Compound, Space group, System, Theory, Remark, Result
bare rutile SnO2(110), -, "ordered monolayer of the thiol C8H18S (R-SH → RS* + H*, R = octyl, H* on a surface anion)", rev-vdW-DF2, "not checked against measurements; sensitive to the slab's thickness; a small difference, which magnifies errors", ΔE_rxn per additional molecule for a coverage change from 2.33 to 3.11 nm⁻² (exothermic if negative) -2.0 eV
clean Co(0001), -, "surface Co atom (bonded to 9 Co, and to B of the adsorbate; level with the adsorbate-free surface's top heavy atom; one of 3 alike) beside reacted BCl3 (split into BCl (on Co) and 2 × Cl (on Co)), 1.19 nm⁻² coverage", r2SCAN+rVV10, other products may be lower, shortest Co-Co bond distance 2.41 angstrom; longest Co–Co bond 2.48 angstrom; Co–B(ads) bond length 2.02 angstrom
an O vacancy with added H near the interface of amorphous Al2O3 on amorphous InGa3Zn2O8, -, 0.3 Å into the amorphous InGa3Zn2O8 from interface 1, HISS, one site in one model; includes a wider rearrangement of the stack; a lower structure may be missing; the passivant doesn't stay bonded at the defect; its depth differs with its charge; not checked against measurements, passivation energy with respect to molecular H2 for E_F at midgap of amorphous InGa3Zn2O8 (exothermic < 0) -1.78 eV
pair of neutral V and Pt atoms in vacuum, -, "lowest-energy state found, with respect to the isolated atoms", scalar-relativistic LDA, not checked against measurements, two-body interaction energy at 0.3 Å separation 9958.3 eV; two-body interaction energy at 0.35 Å separation 6641.1 eV; two-body interaction energy at 0.4 Å separation 4528.0 eV; two-body interaction energy at 0.45 Å separation 3172.3 eV; two-body interaction energy at 0.5 Å separation 2287.0 eV; two-body interaction energy at 0.6 Å separation 1255.6 eV
Al(111) bearing 3.6 terrace F per nm², -, "etch step *AlF + *F → AlF2(g) (the Al is an adatom, and takes F from the terrace), A = 1.10 nm² per surface cell", transition-state theory on rev-vdW-DF2//r2SCAN+rVV10, not checked against measurements; a lower path may exist; the products lie above the transition state; the saddle may be that of another motion, log10(k [s⁻¹]) of the activated step at 25 °C 11.1; log10(k [s⁻¹]) of the activated step at 250 °C 11.9
a-In–Ga–Zn–O with cation ratio In:Ga:Zn = 1:2:1, -, "O atom (bonded to 3 Ga; 3.00 Å from the defect) at an O vacancy holding two H (charge +2; as one H on metal and a hydroxyl; the missing O was bonded to 1 In, 2 Ga and 1 Zn; nearest metals Zn at 1.8 Å, In at 2.0 Å, Ga at 2.4 Å, Ga at 2.8 Å and Ga at 3.2 Å)", r2SCAN, "not checked against measurements; a learned potential made the glass; includes a lasting rearrangement of the glass; without the cell's charged background, about 0.2 eV higher per unit of positive charge; with the core hole its sign may differ", O 1s XPS binding energy shift (initial-state approximation) referenced to the mean of all O sites in the defect-free film 0.38 eV; initial-state oxygen 1s core-electron binding energy minus that of the same atom without the defect 0.05 eV
H at an interstitial site in amorphous In-Ga-Zn oxide (In:Ga:Zn = 1:1:2 at. ratio), -, 162-atom model no. 3, r2SCAN + transition-state theory, a learned potential made the glass; not checked against measurements, "H/D diffusivity ratio, D_H/D_D, at 100 °C 2.2; H/D diffusivity ratio, D_H/D_D, at 200 °C 1.9; H/D diffusivity ratio, D_H/D_D, at 300 °C 1.8; H/D diffusivity ratio, D_H/D_D, at 400 °C 1.6"
baddeleyite-type hafnia, -, "C-S pair (C_O–S_O), charge +4, at a 3-fold site of O, C1 symmetry, local vibrational mode: the 2nd highest of 3, mainly a stretch of O-C", PBEsol at r2SCAN's lattice, "its lab check passed, but had no case like this", harmonic frequency ω 1132 cm^-1
free-standing (101) slab of polar orthorhombic (Pca21) ZrO2 with 8 cation layers, -, "c as the polar axis, uptake of 3 NH3 per surface in a 37 Å² cell", r2SCAN+rVV10, not checked against measurements; it may have no barrier to the lower form; only metastable, "mean cation–O bond length for 3-coordinate O on the negatively polarized surface 2.12 angstrom; ⟨q_Bader⟩ of O bound to 3 cations at the P− face -1.33 e; avg. OH–cation bond length (OH bound to 1 cation, negative polar face) 2.14 angstrom; average QTAIM charge of OH with 1 cation neighbor at the surface with negative polarization charge -0.73 e"
layered hexagonal (held flat) Al0.67Sc0.33N with Be on 18.8% of the cation sites and compensating vacancies on 6.25% of the N sites, -, "stress-free, one quasi-random Al23Sc16Be9N45 cell", LDA, not checked against measurements, ΔE vs. wurtzite (B4) 42.5 meV per formula unit
wurtzite ZnO, P63mc, "C on Zn's site, charge +2, C relaxed off the site, no free-carrier scattering, 1e20 defects/cm³, 300 K, relaxation-time approximation", HSE06 (partly with r2SCAN force constants) + T-matrix and Boltzmann transport, "the same calculation in r2SCAN missed its lab check on dopants that give free carriers; the defect's scattering is probably a little low; rough, as an atom is too loosely held to be harmonic", frequency below which phonons carry 50% of the heat 2.6 THz; phonon mean free path (MFP) at which cumulative κ reaches 50% of the total 16 nm
gas-phase dissociative ionization e⁻ + InCl(OiPr) → In(OiPr)⁺ + Cl + 2 e⁻, -, -, ωB97M-V//ωB97X-D3(BJ), not checked against measurements, thermochemical onset at 0 K 10.24 eV
a-In–Ga–Zn–O with cation ratio In:Ga:Zn = 1:3:2, -, "Zn atom (bonded to 4 O; 3.45 Å from the defect) at interstitial H (charge -1; as a hydroxyl; nearest metals Zn at 2.5 Å, In at 2.7 Å, Ga at 2.8 Å, In at 2.8 Å and In at 3.0 Å)", HSE06 on r2SCAN geometries, "such values missed their lab check; a learned potential made the glass; metals trap two of the electrons, and in HSE06 such forms are almost never as stable as charge +1; includes a lasting rearrangement of the glass", ⁶⁷Zn quadrupole coupling C_Q (eQV_zz/h) -31.1 MHz
"interstitial O in loosely packed, low-density amorphous InGaZnO4 (4.75 g/cm³)", -, "at a site where it rests at charge 0 as a peroxide ion, with O bonded to Ga at 1.90 Å, Ga at 1.95 Å, and O bonded to Zn at 2.07 Å, In at 2.33 Å, Fermi level at the conduction band minimum, against ½O2", r2SCAN, "a learned potential made the glass; not checked against measurements, and a related check on crystals missed; one site in one model", formation energy of the defect in the 0 charge state 0.81 eV; formation energy of the defect in the -2 charge state -0.92 eV
aluminum nitride, "P63mc, no. 186", "ordered alloy with Sc substituting for 1 of 8 Al atoms, wurtzite, charge-neutral Al7ScN8 supercell, space group P3m1, uniaxial tension along [0001], other stress components relaxed", r2SCAN, -, transverse strain perpendicular to the loading direction and to [2-1-10] at 1% tensile strain -0.2 %; transverse strain perpendicular to the loading direction and to [2-1-10] at 2.5% tensile strain -0.5 %; transverse strain perpendicular to the loading direction and to [2-1-10] at 5% tensile strain -1.0 %; transverse strain perpendicular to the loading direction and to [2-1-10] at 7.5% tensile strain -1.4 %; transverse strain perpendicular to the loading direction and to [2-1-10] at 10% tensile strain -1.6 %; transverse strain perpendicular to the loading direction and to [2-1-10] at 12.5% tensile strain -1.8 %
monoclinic (P21/c) HfO2 with Si on 6.25% of the cation sites, -, "clamped to the polar phase's (001) plane at +3% biaxial strain, in its own lowest orientation, one quasi-random Hf30Si2O64 cell", r2SCAN, not checked against measurements, "mean strain-clamped static permittivity, electronic plus ionic 17.9; out-of-plane static dielectric constant at constant strain, long and twofold axes lying in the film plane 19.5; average ion-clamped dielectric constant ε_∞ 4.44; minimum principal value of the static relative permittivity tensor at fixed strain 15.4; intermediate principal value of the clamped static dielectric tensor 18.5; largest principal static ε_r at constant strain 19.9"
Mo, Im-3m, Cl on Mo's site, PBEsol + defect scattering theory, -, residual resistivity per atomic percent in the dilute limit 7.87 μΩ cm per at.%
α-cristobalite SiO2(101) surface with 4.9 single silanol groups per nm², -, "surface O atom (bonded to 2 Si, and to La of the adsorbate; 1.7 Å below the adsorbate-free surface's top heavy atom) beside the adsorbed product of the step La-O-H* + HfCl4 → La-O-HfCl3* + HCl (earlier: LaCp3 binds at O-H and loses Cp as CpH, then H2O replaces the grafted group's Cp with OH, releasing CpH (twice)), 0.61 nm⁻² coverage", HSE06 ΔSCF on r2SCAN+rVV10 geometries, "its lab check passed, but had no case like this; the product may have lower forms", "O 1s BE (vs. E_vac of the adsorbate-free surface, one-point calibration to experiment) 538.26 eV; oxygen 1s core-electron binding energy shift (ΔCEBE) from the same level in the substrate 0.30 eV"
H–Ge(100)(2×1) with one Ge–H bond per dimer atom, -, "N atom (in C6H18HfN3; bonded to 2 C and Hf; one of 3 alike) of the adsorbed product of the step Ge-H* + Hf(NMe2)4 → Ge-Hf(NMe2)3* + HNMe2, 0.78 nm⁻² coverage", r2SCAN ΔSCF on r2SCAN+rVV10 geometries, "its lab check passed, but had no case like this; the product may have lower forms", "N 1s BE (vs. E_vac of the adsorbate-free surface, one-point calibration to experiment) 402.94 eV"
4H-silicon carbide, -, "Co on the C site (Co_C), 4H phase, Co displaced from the quasi-cubic C site into an interstitial-vacancy-like geometry, +1 charge state, without phonon-electron scattering, isotropic average", PBEsol (partly with r2SCAN force constants) + T-matrix and Boltzmann transport, "the same calculation in r2SCAN missed its lab check on dopants that give free carriers; the defect's scattering is probably a little low; from a small supercell, whose images affect the defect strongly; rough, as a distortion around the defect is nearly unstable", defect concentration n_d that lowers κ_L by 10% at 300 K 1.9e+18 per cm³; defect concentration n_d that lowers κ_L by 50% at 300 K 2.7e+19 per cm³
gaseous In(O)Me⁻, -, "doublet, anion of: methyloxoindium", ωB97X-D3(BJ), -, r(In-O) 1.919 angstrom; r(In-C) 2.249 angstrom; angle C-In-O 123 °
CH3OH* fragmentation step giving CH3* + OH* on an Ru(0001) slab, -, -, rev-vdW-DF2, this method missed its lab check, E_a from the adsorbed reactant 1.68 eV; transition-state energy referenced to the vapor-phase reactant 0.92 eV
a-In–Ga–Zn–O with cation ratio In:Ga:Zn = 3:2:1, -, "O atom (bonded to 2 In, 1 Ga and 1 Zn; 3.90 Å from the defect) at interstitial H (charge -1; as a hydroxyl; nearest metals Zn at 2.3 Å, Ga at 2.5 Å, In at 2.7 Å, In at 2.7 Å and In at 2.7 Å)", r2SCAN, "such values missed their lab check; a learned potential made the glass; it may ionize in a larger cell; metals trap two of the electrons, and in HSE06 such forms are almost never as stable as charge +1; includes a lasting rearrangement of the glass; the sign means little, as η is near 1", ¹⁷O NMR quadrupolar coupling parameter C_Q -1.20 MHz; asymmetry η_Q of the quadrupole coupling tensor 0.91
VOF + O⁺ + 2e⁻ channel in the electron ionization of gas-phase VO2F, -, -, PBE0-D3(BJ)//ωB97X-D3(BJ), not checked against measurements, thermochemical onset at 0 K 19.01 eV
H3O⁺-assisted Ge–O cleavage by aqueous HF in GeF3-OSiH3 (a cluster model of oxidized SiGe), -, "3 extra explicit H2O, [preassociated etchant] = 1 M, associative mechanism", ωB97M-V/C-PCM//B3LYP-D4, "this method missed its lab check; no saddle was found, so a constrained structure stands in for it; in ωB97M-V/SMD it lies below a neighboring minimum, so is no barrier from that side", "first transition-state free energy with respect to infinitely separated reactants (germanium–fluorine bond formation and hydrogen transfer, 25 °C) 44.4 kJ/mol"
wurtzite-type GaN with gadolinium substituted on 8.33% of the cation sites, -, "(0001) film, +1% epitaxial strain, one Ga44Gd4N48 SQS supercell, single-domain state", PBEsol, not checked against measurements, stiffness matrix element C11 289 GPa; stiffness matrix element C12 115 GPa; stiffness matrix element C13 98 GPa; stiffness matrix element C33 301 GPa; stiffness matrix element C44 83 GPa
O at an interstitial site in amorphous Ga-Zn oxide (Ga:Zn = 1:1 at. ratio), -, "site of a peroxide dumbbell at defect charge 0, one O lying 1.91 Å from Ga and 2.00 Å from Zn, its partner 1.89 Å from Ga and 2.32 Å from Zn", DD-PBE0, "a learned potential made the glass; not checked against measurements, and a related check on crystals missed; a single hole may be bound too weakly; one site in one model; a lower form of another sort isn't counted", trap depth E_c − E_t (0/−) 1.38 eV; trap depth E_c − E_t (−/2−) 2.61 eV; acceptor ionization energy (0/−) 2.80 eV; trap level E_t − E_v (−/2−) 1.58 eV
clean 2×1-reconstructed Si(001) surface with one As atom at the nearest like surface site to which the reaction site is not bonded, -, "reaction SiH3CH3(g) → SiH2CH3* + H* (dissociative adsorption) at the two atoms of one dimer (bare Si and bare Si), lateral cell area of 2.36 nm²", rev-vdW-DF2//r2SCAN+rVV10, not checked against measurements, "adsorption energy of the reactant before it reacts (negative values mean binding) -0.48 eV; reaction energy ΔE, separated reactants → product -2.16 eV"
SnO2 (P42/mnm) doped on the O site at an atomic ratio H/(H + O) = 1.56% (8.6×10²⁰ cm⁻³), -, "periodically repeated neutral dopants, lattice constants fixed at the undoped r2SCAN values, no SOC", HSE06 on r2SCAN geometries, this method missed its lab check; the Fermi level is uncertain, Fermi energy referenced to the VBM 3.913 eV; shift of the absorption edge to higher energy 1.252 eV
reaction HF + Si(OSiH3)3(NHSiH3) → SiF(OSiH3)3 + SiH3(NH2) in aqueous solution, -, "undissociated species, c = 1 mol/L, pure H2O as implicit solvent only", LC-ωPBE-D3(BJ)/SMD//B3LYP-D4, checked against only a few measurements; the continuum hydrates HF too weakly, reaction free energy at 25 °C -59.2 kJ/mol
1T-hafnium disulfide, -, Sn on the S site (Sn_S), r2SCAN+rVV10, this charge state isn't settled, "net atomic charge of Sn from Bader analysis, defect charge state +4 1.11 e; net atomic charge of Sn from Bader analysis, defect charge state 0 -0.18 e; net atomic charge of Sn from Bader analysis, defect charge state -1 -0.36 e; net atomic charge of Sn from Bader analysis, defect charge state -2 -0.51 e"
gaseous V(NMe2)4⁻, -, "triplet, anion of: tetrakis(dimethylamido)vanadium", ωB97X-D3(BJ), -, zero-point energy 8.793 eV